Simulation summary

Within r2SCAN+rVV10, scandium(III) sulfide (Fddd, orthorhombic) is found to have a magnetic moment of 0.00 μB per atom.

CsCuS$_{4}$ (P2$_{1}$2$_{1}$2$_{1}$, orthorhombic) was studied in DFT (r2SCAN), where its magnetic moment equals 0.00 μB per atom.

antiperovskite Co3SnC (Pm-3m) was studied in DFT (r2SCAN), where its magnetic moment equals 0.58 μB per atom.

Within r2SCAN+U, FeSn(BO$_{3}$)$_{2}$ (R$\bar{3}$, rhombohedral) is found to have a magnetic moment of 0.00 μB per atom.

Within DFT (r2SCAN), Zr3Ge4SbTe (Amm2) is found to have a magnetic moment of 0.00 μB per atom.

Be$_{4}$Se$_{3}$S (P6$_{3}$mc, hexagonal) was studied in hybrid DFT (HSE06), where its magnetic moment equals 0.00 μB per atom.

Within DFT (r2SCAN), Sc$_{12}$Co$_{6}$Pb (Im$\bar{3}$, cubic) is found to have a magnetic moment of 0.02 μB per atom.

Co$_{7}$NiGe$_{16}$ (Fm$\bar{3}$m, cubic) was studied in DFT (r2SCAN), where its magnetic moment equals 0.00 μB per atom.

Within hybrid DFT (HSE06), Ga$_{2}$Al$_{8}$As$_{5}$P$_{5}$ (P$\bar{4}$m2, tetragonal) is found to have a magnetic moment of 0.00 μB per atom.

In$_{2}$Se$_{7}$ (P2$_{1}$2$_{1}$2$_{1}$, orthorhombic) was studied in r2SCAN+rVV10, where its magnetic moment equals 0.00 μB per atom.

Within DFT (r2SCAN), Li$_{2}$TiBr$_{2}$Cl$_{4}$ (P4$_{2}$/mnm, tetragonal) is found to have a magnetic moment of 0.00 μB per atom.

BeSb$_{2}$O$_{6}$ (P4$_{2}$/mnm, tetragonal) was studied in hybrid DFT (HSE06), where its magnetic moment equals 0.00 μB per atom.

Within r2SCAN+rVV10, Al$_{7}$O$_{2}$ (P$\bar{3}$m1, trigonal) is found to have a magnetic moment of 0.00 μB per atom.

Ta$_{4}$RhPt$_{7}$ (C2, monoclinic) was studied in DFT (r2SCAN), where its magnetic moment equals 0.00 μB per atom.

Hf$_{3}$Si$_{2}$N$_{2}$ (P6$_{3}$/mmc, hexagonal) was studied in DFT (r2SCAN), where its magnetic moment equals 0.00 μB per atom.

GaZr$_{2}$SbSe$_{2}$ (P$\bar{4}$m2, tetragonal) was studied in DFT (r2SCAN), where its magnetic moment equals 0.00 μB per atom.

HfTa$_{2}$V$_{2}$C$_{4}$As (P6$_{3}$/mmc, hexagonal) was studied in DFT (r2SCAN), where its magnetic moment equals 0.00 μB per atom.

cobalt(II) telluride (P$\bar{3}$m1, trigonal) was studied in DFT (r2SCAN), where its magnetic moment equals 0.14 μB per atom.

Cs2KSc9Hf6N18 (P-31m) was studied in DFT (r2SCAN), where its magnetic moment equals 0.00 μB per atom.

Within r2SCAN+rVV10, Ni3In (P63/mmc) is found to have a magnetic moment of 0.00 μB per atom.

ScReN$_{3}$ (Cmcm, orthorhombic) was studied in DFT (r2SCAN), where its magnetic moment equals 0.00 μB per atom.

Ag$_{4}$AlTe$_{2}$I$_{3}$ (I$\bar{4}$m2, tetragonal) was studied in r2SCAN+rVV10, where its magnetic moment equals 0.00 μB per atom.

ScZr3C2NHF (R3m) was studied in DFT (r2SCAN), where its magnetic moment equals 0.00 μB per atom.

LiSr$_{2}$MgZnGaN$_{4}$ (P2$_{1}$, monoclinic) was studied in HSEsol, where its magnetic moment equals 0.00 μB per atom.

Ca$_{4}$Fe$_{14}$O$_{25}$ (P321, trigonal) was studied in r2SCAN+U, where its magnetic moment equals 0.47 μB per atom.

Within r2SCAN+rVV10, In$_{3}$GaBi$_{4}$ (P$\bar{4}$3m, cubic) is found to have a magnetic moment of 0.00 μB per atom.

Within DFT (r2SCAN), terbium(III) oxide (C2/m, monoclinic) (remark: 4f moments left out) is found to have a magnetic moment of 0.00 μB per atom.

Sn3GeTe4 (R3m) was studied in r2SCAN+rVV10, where its magnetic moment equals 0.00 μB per atom.

ZrNb$_{2}$N$_{4}$ (P6$_{3}$/mmc, hexagonal) was studied in DFT (r2SCAN), where its magnetic moment equals 0.00 μB per atom.

Within DFT (r2SCAN), NiAgCd$_{2}$ (Fm$\bar{3}$m, cubic) is found to have a magnetic moment of 0.00 μB per atom.

CaPbGeO4 (Pnma) was studied in r2SCAN+rVV10, where its magnetic moment equals 0.00 μB per atom.

Within r2SCAN+rVV10, Ba$_{3}$H$_{2}$Si$_{2}$O$_{6}$ (R$\bar{3}$m, rhombohedral) is found to have a magnetic moment of 0.00 μB per atom.